(NH4)2Ni(H2P2O7)2·2H2O (space group P-1) / r2SCAN+U+rVV10 shifted to the HSE06 gap / direct absorption edge (α = 1 μm⁻¹) 6.88 eV / calculated absorption onset energy minus bandgap 0.69 eV / direct absorption edge (α = 10 μm⁻¹) 7.76 eV / absorption coefficient at 589 nm from direct transitions 0.00 per μm / ideal solar cell efficiency for a 0.5 μm thick absorber with direct absorption only 0.0 %
scandium telluride (ScTe3) (space group P21/m) / r2SCAN+rVV10 / imaginary dielectric function ε2 (interband only) at 3 eV 13 / imaginary dielectric function ε2 (interband only) at 5 eV 6.2
CuHPO3·2H2O (space group P21/c) / r2SCAN+rVV10 / E_above_hull 117 meV atom⁻¹ / cohesion energy 4.05 eV per atom / density ρ 2.86 g/cc
Rh2La2AsPO2 (space group P4mm) / DFT (r2SCAN) / electric field gradient Vzz at P -2.36 ×10²¹ V/m² / electric field gradient asymmetry η at the phosphorus nucleus 0.00 / electric field gradient Vzz at O 0.96 ×10²¹ V/m² / electric field gradient asymmetry η at the oxygen nucleus 0.07 / absolute value of the nuclear quadrupole coupling constant of oxygen 0.592 MHz / highest O NQR frequency 0.177 MHz
thallium manganese gallium selenide (TlMnGaSe3) (space group P21/m) / r2SCAN+rVV10 / heat of formation -0.67 eV per atom
Zr-Ti-V compound ZrTiV4 (space group I-4m2) / DFT (r2SCAN) / 400–700 nm absorption cross section per volume of a sphere in water in the small-particle limit 11 μm²/μm³ / 700–1350 nm absorption cross section per volume of a sphere in water in the small-particle limit 3.9 μm²/μm³
CaAgS2O8 (space group P-1) / DFT (r2SCAN) / heat of formation -1.67 eV per atom
Rh-Zn-Al compound Rh6ZnAl5 (space group Cmmm) / DFT (r2SCAN) / free-carrier plasma energy without interband screening 4.65 eV / lowest unscreened intraband plasma energy over electric-field directions 4.55 eV / lowest-energy plasmon 19.67 eV / solar energy absorption of an opaque layer 47 % / visible transmittance T_vis at a film thickness of 10 nm 28 % / spectral width of the indefinite-permittivity range 0.00 eV
AgSr2O2F (space group R-3m) / DFT (r2SCAN) / electric field gradient Vzz at O 8.51 ×10²¹ V/m² / electric field gradient asymmetry η at the oxygen nucleus 0.00 / absolute value of the nuclear quadrupole coupling constant of oxygen 5.27 MHz / highest O NQR frequency 1.58 MHz / electric field gradient Vzz at F -1.72 ×10²¹ V/m² / electric field gradient asymmetry η at the fluorine nucleus 0.00
TaBr2Cl2 (space group Immm) / r2SCAN+rVV10 shifted to the HSE06 gap / na(589 nm) 2.55 / b-axis refractive index at 589 nm 2.38 / real part of the refractive index for E ∥ c at 589 nm 2.17
PbCuOsO5 (space group C2/c) / r2SCAN+U / atomic volume 13.6 Å³/atom
magnesium zirconium oxide (MgZrO3) (space group R3c) / DFT (r2SCAN) / 11 component of the elastic stiffness tensor in Voigt notation 300 GPa / 12 component of the elastic stiffness tensor in Voigt notation 126 GPa / 13 component of the elastic stiffness tensor in Voigt notation 93.0 GPa / 33 component of the elastic stiffness tensor in Voigt notation 244 GPa / 44 component of the elastic stiffness tensor in Voigt notation 91.6 GPa / 14 component of the elastic stiffness tensor in Voigt notation 6.1 GPa
Ba2ThMg2Bi4 (space group C2/m) / hybrid DFT (HSE06) / calculated energy band gap 0.22 eV
magnesium cobalt nickel carbide (MgCo2NiC) (space group P4/mmm) / DFT (r2SCAN) / nearest-neighbour Co–C distance 1.89 Å / nearest-neighbour Ni–C distance 1.90 Å / nearest-neighbour Mg–Ni distance 2.68 Å
CaPt2B (space group P6222) / DFT (r2SCAN) / absolute value of the nuclear quadrupole coupling constant of boron 1.05 MHz / highest B NQR frequency 0.575 MHz
Rh-Ir-Ga compound RhIr2Ga4 (space group I4/mmm) / DFT (r2SCAN) / number of electrons in occupied 4p states per Ga atom 2.1 / barycentre of the filled part of the Ga 4p band referenced to the Fermi energy -4.92 eV